Simulation summary

Q: What does r2SCAN meta-GGA give for an O atom (bonded to 2 In and 2 Zn; 2.83 Å from the defect) at an O vacancy holding two H (charge 0; as two H on metals; the missing O was bonded to 1 In, 1 Ga and 2 Zn; nearest metals Zn at 2.0 Å, Zn at 2.0 Å, Ga at 2.5 Å, In at 2.8 Å and Zn at 3.1 Å) in amorphous In-Ga-Zn oxide (In:Ga:Zn = 2:1:2) (remark: not checked against measurements; a learned potential made the glass; includes a lasting rearrangement of the glass; with the core hole its sign may differ)?
A: The initial-state oxygen 1s core-electron binding energy minus its mean value in the film without defects is 0.33 eV and the initial-state contribution to the O 1s binding energy shift, referenced to the same atom with no defect present is -0.26 eV.

Task: estimate the r2SCAN meta-GGA result for an O atom (neighbours In at 2.05 Å (which has 4 O), In at 2.07 Å (5 O), In at 2.12 Å (5 O); 2.22 Å from the defect) at an O vacancy (charge +2; the missing O was bonded to 2 In and 2 Ga; nearest metals In at 2.2 Å, In at 2.5 Å, Ga at 2.5 Å, Ga at 2.6 Å and In at 3.0 Å) in amorphous 2:1:1 indium-gallium-zinc oxide (remark: not checked against measurements; a learned potential made the glass; includes a lasting rearrangement of the glass; without the cell's charged background, about 0.2 eV higher per unit of positive charge; with the core hole its sign may differ).
Answer: initial-state oxygen 1s core-electron binding energy minus its mean value in the film without defects 0.17 eV and initial-state contribution to the O 1s binding energy shift, referenced to the same atom with no defect present 0.58 eV

Task: estimate the r2SCAN meta-GGA result for an O atom (bonded to 1 In and 2 Ga; to 2 In and 2 Ga without the defect; 2.25 Å from the defect) at an O vacancy holding one H (charge +1; as H on metal; the missing O was bonded to 1 In and 2 Ga; nearest metals Ga at 1.9 Å, Ga at 2.1 Å, In at 2.3 Å, Zn at 2.8 Å and Zn at 3.1 Å) in amorphous InGaZnO4 (remark: not checked against measurements; a learned potential made the glass; includes a lasting rearrangement of the glass; without the cell's charged background, about 0.2 eV higher per unit of positive charge; with the core hole its sign may differ).
Answer: initial-state oxygen 1s core-electron binding energy minus its mean value in the film without defects 0.55 eV and initial-state contribution to the O 1s binding energy shift, referenced to the same atom with no defect present 0.56 eV

Q: What does r2SCAN meta-GGA give for an O atom (bonded to 2 Ga and 2 Zn; to 2 Ga and 1 Zn without the defect; 2.69 Å from the defect) at an O vacancy (charge +2; the missing O was bonded to 1 Ga and 3 Zn; nearest metals Zn at 2.0 Å, Zn at 2.3 Å, Zn at 2.5 Å, Ga at 3.2 Å and Ga at 3.2 Å) in amorphous Ga-Zn oxide (Ga:Zn = 1:1) (remark: not checked against measurements; a learned potential made the glass; includes a lasting rearrangement of the glass; without the cell's charged background, about 0.2 eV higher per unit of positive charge; with the core hole its sign may differ)?
A: The initial-state oxygen 1s core-electron binding energy minus its mean value in the film without defects is 0.77 eV and the initial-state contribution to the O 1s binding energy shift, referenced to the same atom with no defect present is 0.87 eV.

Task: estimate the r2SCAN meta-GGA result for an O atom (bonded to 1 In and 3 Zn; 3.32 Å from the defect) at interstitial H (charge -1; as H on metal; nearest metals Zn at 1.6 Å, Zn at 1.9 Å, Zn at 2.1 Å, Zn at 2.3 Å and Zn at 3.0 Å) in amorphous 2:1:3 indium-gallium-zinc oxide (remark: not checked against measurements; a learned potential made the glass; usually not the lowest form at this charge; without the cell's charged background, about 0.2 eV higher per unit of positive charge; with the core hole its sign may differ).
Answer: initial-state oxygen 1s core-electron binding energy minus its mean value in the film without defects -0.10 eV and initial-state contribution to the O 1s binding energy shift, referenced to the same atom with no defect present 0.03 eV

Task: estimate the r2SCAN meta-GGA result for an O atom (bonded to 3 Ga; 4.00 Å from the defect) at interstitial H (charge +1; as a hydroxyl; nearest metals In at 2.5 Å, In at 2.7 Å, Ga at 3.0 Å, In at 3.2 Å and In at 3.3 Å) in amorphous 1:4:1 indium-gallium-zinc oxide (remark: not checked against measurements; a learned potential made the glass; without the cell's charged background, about 0.2 eV higher per unit of positive charge; with the core hole its sign may differ).
Answer: initial-state oxygen 1s core-electron binding energy minus its mean value in the film without defects 0.10 eV and initial-state contribution to the O 1s binding energy shift, referenced to the same atom with no defect present -0.01 eV

Q: What does r2SCAN meta-GGA give for an O atom (bonded to 2 Ga and 1 Zn; 3.49 Å from the defect) at interstitial H (charge -1; as H on metal; nearest metals Zn at 1.7 Å, Zn at 1.7 Å, Ga at 2.8 Å, Ga at 3.0 Å and Ga at 3.4 Å) in amorphous 1:3:2 indium-gallium-zinc oxide (remark: not checked against measurements; a learned potential made the glass; usually not the lowest form at this charge; without the cell's charged background, about 0.2 eV higher per unit of positive charge; with the core hole its sign may differ)?
A: The initial-state oxygen 1s core-electron binding energy minus its mean value in the film without defects is 0.07 eV and the initial-state contribution to the O 1s binding energy shift, referenced to the same atom with no defect present is 0.07 eV.

Task: estimate the r2SCAN meta-GGA result for an O atom (bonded to 4 In; 3.39 Å from the defect) at interstitial H (charge -1; as H on metal; nearest metals In at 1.9 Å, In at 2.0 Å, Ga at 2.8 Å, In at 3.0 Å and In at 3.1 Å) in amorphous 4:1:1 indium-gallium-zinc oxide (remark: not checked against measurements; a learned potential made the glass; usually not the lowest form at this charge; without the cell's charged background, about 0.2 eV higher per unit of positive charge; with the core hole its sign may differ).
Answer: initial-state oxygen 1s core-electron binding energy minus its mean value in the film without defects -0.20 eV and initial-state contribution to the O 1s binding energy shift, referenced to the same atom with no defect present -0.10 eV

Task: estimate the r2SCAN meta-GGA result for an O atom (bonded to 1 Ga and 3 Zn; 2.34 Å from the defect) at interstitial H (charge -1; as a hydroxyl; nearest metals Zn at 2.4 Å, Ga at 2.4 Å, Zn at 2.6 Å, Ga at 2.9 Å and Zn at 3.2 Å) in amorphous 1:3:6 indium-gallium-zinc oxide (remark: not checked against measurements; a learned potential made the glass; it may ionize in a larger cell; metals trap two of the electrons, and in HSE06 such forms are almost never as stable as charge +1; without the cell's charged background, about 0.2 eV higher per unit of positive charge; with the core hole its sign may differ).
Answer: initial-state oxygen 1s core-electron binding energy minus its mean value in the film without defects 0.38 eV and initial-state contribution to the O 1s binding energy shift, referenced to the same atom with no defect present 0.00 eV

Task: estimate the r2SCAN meta-GGA result for an O atom (bonded to 3 In; 2.73 Å from the defect) at an O vacancy holding one H (charge +1; as H on metal; the missing O was bonded to 3 In; nearest metals In at 2.1 Å, In at 2.3 Å, In at 2.5 Å, In at 3.1 Å and In at 3.2 Å) in amorphous indium-zinc oxide (5:1 In:Zn) (remark: not checked against measurements; a learned potential made the glass; without the cell's charged background, about 0.2 eV higher per unit of positive charge; with the core hole its sign may differ).
Answer: initial-state oxygen 1s core-electron binding energy minus its mean value in the film without defects -0.14 eV and initial-state contribution to the O 1s binding energy shift, referenced to the same atom with no defect present 0.21 eV

Q: What does r2SCAN meta-GGA give for an O atom (bonded to 1 In, 2 Ga and 1 Zn; to 2 Ga and 1 Zn without the defect; 3.12 Å from the defect) at an O vacancy (charge +2; the missing O was bonded to 2 Ga and 1 Zn; nearest metals Zn at 1.6 Å, Ga at 2.4 Å, Ga at 2.7 Å, Zn at 3.5 Å and Ga at 3.5 Å) in amorphous 2:3:1 indium-gallium-zinc oxide (remark: not checked against measurements; a learned potential made the glass; without the cell's charged background, about 0.2 eV higher per unit of positive charge; with the core hole its sign may differ)?
A: The initial-state oxygen 1s core-electron binding energy minus its mean value in the film without defects is -0.21 eV and the initial-state contribution to the O 1s binding energy shift, referenced to the same atom with no defect present is -0.23 eV.

Task: estimate the r2SCAN meta-GGA result for an O atom (bonded to 3 In and 1 Zn; 2.65 Å from the defect) at interstitial H (charge -1; as H on metal; nearest metals Zn at 1.6 Å, In at 1.9 Å, In at 2.4 Å, In at 3.1 Å and In at 3.2 Å) in amorphous 4:2:3 indium-gallium-zinc oxide (remark: not checked against measurements; a learned potential made the glass; usually not the lowest form at this charge; includes a lasting rearrangement of the glass; without the cell's charged background, about 0.2 eV higher per unit of positive charge; with the core hole its sign may differ).
Answer: initial-state oxygen 1s core-electron binding energy minus its mean value in the film without defects -0.20 eV and initial-state contribution to the O 1s binding energy shift, referenced to the same atom with no defect present 0.04 eV

Task: estimate the r2SCAN meta-GGA result for an O atom (bonded to 4 In; 2.62 Å from the defect) at interstitial H (charge -1; as H on metal; nearest metals In at 1.9 Å, In at 2.0 Å, In at 2.8 Å, In at 2.8 Å and In at 3.1 Å) in amorphous In2O3 (remark: not checked against measurements; a learned potential made the glass; usually not the lowest form at this charge; includes a lasting rearrangement of the glass; without the cell's charged background, about 0.2 eV higher per unit of positive charge; with the core hole its sign may differ).
Answer: initial-state oxygen 1s core-electron binding energy minus its mean value in the film without defects -0.36 eV and initial-state contribution to the O 1s binding energy shift, referenced to the same atom with no defect present -0.29 eV

Q: What does r2SCAN meta-GGA give for an O atom (bonded to 3 In and 1 Zn; 3.88 Å from the defect) at interstitial H (charge -1; as H on metal; nearest metals In at 1.9 Å, Zn at 1.9 Å, Zn at 2.4 Å, In at 2.5 Å and Ga at 3.2 Å) in amorphous In-Ga-Zn oxide (In:Ga:Zn = 5:1:6) (remark: not checked against measurements; a learned potential made the glass; usually not the lowest form at this charge; without the cell's charged background, about 0.2 eV higher per unit of positive charge; with the core hole its sign may differ)?
A: The initial-state oxygen 1s core-electron binding energy minus its mean value in the film without defects is -0.38 eV and the initial-state contribution to the O 1s binding energy shift, referenced to the same atom with no defect present is -0.19 eV.

Task: estimate the r2SCAN meta-GGA result for an O atom (bonded to 1 In and 3 Zn; 3.82 Å from the defect) at interstitial H (charge +1; as a hydroxyl; nearest metals Zn at 2.2 Å, Ga at 2.5 Å, In at 2.6 Å, In at 2.9 Å and In at 2.9 Å) in amorphous 3:1:2 indium-gallium-zinc oxide (remark: not checked against measurements; a learned potential made the glass; without the cell's charged background, about 0.2 eV higher per unit of positive charge; with the core hole its sign may differ).
Answer: initial-state oxygen 1s core-electron binding energy minus its mean value in the film without defects 0.02 eV and initial-state contribution to the O 1s binding energy shift, referenced to the same atom with no defect present 0.12 eV

Task: estimate the r2SCAN meta-GGA result for an O atom (bonded to 3 Ga; 2.71 Å from the defect) at interstitial H (charge -1; as a hydroxyl; nearest metals Ga at 2.4 Å, Ga at 2.4 Å, Ga at 2.8 Å, Ga at 3.2 Å and Ga at 3.4 Å) in amorphous Ga2O3 (a-Ga2O3) (remark: not checked against measurements; a learned potential made the glass; metals trap two of the electrons, and in HSE06 such forms are almost never as stable as charge +1; includes a lasting rearrangement of the glass; without the cell's charged background, about 0.2 eV higher per unit of positive charge; with the core hole its sign may differ).
Answer: initial-state oxygen 1s core-electron binding energy minus its mean value in the film without defects -0.12 eV and initial-state contribution to the O 1s binding energy shift, referenced to the same atom with no defect present -1.02 eV

Task: estimate the r2SCAN meta-GGA result for an O atom (bonded to 3 In; 3.05 Å from the defect) at an O vacancy holding two H (charge +2; as one H on metal and a hydroxyl; the missing O was bonded to 1 In and 2 Ga; nearest metals Ga at 1.8 Å, Ga at 1.9 Å, In at 2.4 Å, Ga at 3.4 Å and In at 3.8 Å) in amorphous indium-gallium oxide (1:1 In:Ga) (remark: not checked against measurements; a learned potential made the glass; without the cell's charged background, about 0.2 eV higher per unit of positive charge; with the core hole its sign may differ).
Answer: initial-state oxygen 1s core-electron binding energy minus its mean value in the film without defects -0.43 eV and initial-state contribution to the O 1s binding energy shift, referenced to the same atom with no defect present -0.06 eV

Task: estimate the r2SCAN meta-GGA result for an O atom (bonded to 2 Ga and 1 Zn; 2.77 Å from the defect) at an O vacancy (charge 0; the missing O was bonded to 1 In, 2 Ga and 1 Zn; nearest metals Ga at 1.6 Å, In at 1.6 Å, Zn at 1.9 Å, Ga at 3.2 Å and Ga at 3.2 Å) in amorphous 1:2:1 indium-gallium-zinc oxide (remark: not checked against measurements; a learned potential made the glass; includes a lasting rearrangement of the glass; with the core hole its sign may differ).
Answer: initial-state oxygen 1s core-electron binding energy minus its mean value in the film without defects 0.16 eV and initial-state contribution to the O 1s binding energy shift, referenced to the same atom with no defect present 0.07 eV

Q: What does r2SCAN meta-GGA give for an O atom (bonded to 2 In and 2 Zn; 3.23 Å from the defect) at interstitial H (charge -1; as a hydroxyl; nearest metals Zn at 2.4 Å, Zn at 2.5 Å, In at 2.5 Å, In at 2.9 Å and In at 3.3 Å) in amorphous 5:1:3 indium-gallium-zinc oxide (remark: not checked against measurements; a learned potential made the glass; it may ionize in a larger cell; metals trap two of the electrons, and in HSE06 such forms are almost never as stable as charge +1; includes a lasting rearrangement of the glass; without the cell's charged background, about 0.2 eV higher per unit of positive charge; with the core hole its sign may differ)?
A: The initial-state oxygen 1s core-electron binding energy minus its mean value in the film without defects is -0.25 eV and the initial-state contribution to the O 1s binding energy shift, referenced to the same atom with no defect present is -0.36 eV.

Q: What does r2SCAN meta-GGA give for an O atom (bonded to 1 In, 1 Ga and 1 Zn; 2.85 Å from the defect) at interstitial H (charge -1; as a hydroxyl; nearest metals Zn at 2.3 Å, In at 2.5 Å, Ga at 2.6 Å, In at 2.8 Å and In at 3.4 Å) in amorphous 3:2:1 indium-gallium-zinc oxide (remark: not checked against measurements; a learned potential made the glass; it may ionize in a larger cell; metals trap two of the electrons, and in HSE06 such forms are almost never as stable as charge +1; without the cell's charged background, about 0.2 eV higher per unit of positive charge; with the core hole its sign may differ)?
A: The initial-state oxygen 1s core-electron binding energy minus its mean value in the film without defects is -0.41 eV and the initial-state contribution to the O 1s binding energy shift, referenced to the same atom with no defect present is 0.25 eV.

Q: What does r2SCAN meta-GGA give for an O atom (bonded to 4 Zn; 3.60 Å from the defect) at an O vacancy holding two H (charge +2; as one H on metal and a hydroxyl; the missing O was bonded to 4 Zn; nearest metals Zn at 2.0 Å, Zn at 2.3 Å, Zn at 2.3 Å, Zn at 2.3 Å and Zn at 3.5 Å) in amorphous 1:1:4 indium-gallium-zinc oxide (remark: not checked against measurements; a learned potential made the glass; without the cell's charged background, about 0.2 eV higher per unit of positive charge; with the core hole its sign may differ)?
A: The initial-state oxygen 1s core-electron binding energy minus its mean value in the film without defects is -0.11 eV and the initial-state contribution to the O 1s binding energy shift, referenced to the same atom with no defect present is 0.10 eV.

Task: estimate the r2SCAN meta-GGA result for an O atom (bonded to 3 In and 1 Zn; 2.80 Å from the defect) at an O vacancy (charge 0; the missing O was bonded to 2 In and 2 Zn; nearest metals Zn at 1.6 Å, In at 2.0 Å, Zn at 2.1 Å, In at 2.3 Å and Zn at 3.4 Å) in amorphous indium-zinc oxide (1:1 In:Zn) (remark: not checked against measurements; a learned potential made the glass; it may ionize in a larger cell; with the core hole its sign may differ).
Answer: initial-state oxygen 1s core-electron binding energy minus its mean value in the film without defects -0.21 eV and initial-state contribution to the O 1s binding energy shift, referenced to the same atom with no defect present 0.15 eV

Q: What does r2SCAN meta-GGA give for an O atom (bonded to 1 Ga and 2 Zn; 3.87 Å from the defect) at interstitial H (charge +1; as a hydroxyl; nearest metals Zn at 2.6 Å, In at 2.6 Å, In at 2.8 Å, Zn at 2.8 Å and Ga at 3.0 Å) in amorphous 1:1:2 indium-gallium-zinc oxide (remark: not checked against measurements; a learned potential made the glass; without the cell's charged background, about 0.2 eV higher per unit of positive charge; with the core hole its sign may differ)?
A: The initial-state oxygen 1s core-electron binding energy minus its mean value in the film without defects is -0.24 eV and the initial-state contribution to the O 1s binding energy shift, referenced to the same atom with no defect present is -0.07 eV.

Q: What does r2SCAN meta-GGA give for an O atom (bonded to 2 In and 2 Zn; 3.14 Å from the defect) at interstitial H (charge -1; as H on metal; nearest metals Zn at 1.6 Å, Zn at 1.9 Å, In at 2.7 Å, Zn at 2.9 Å and Zn at 2.9 Å) in amorphous indium-zinc oxide (1:3 In:Zn) (remark: not checked against measurements; a learned potential made the glass; usually not the lowest form at this charge; includes a lasting rearrangement of the glass; without the cell's charged background, about 0.2 eV higher per unit of positive charge; with the core hole its sign may differ)?
A: The initial-state oxygen 1s core-electron binding energy minus its mean value in the film without defects is -0.51 eV and the initial-state contribution to the O 1s binding energy shift, referenced to the same atom with no defect present is 0.10 eV.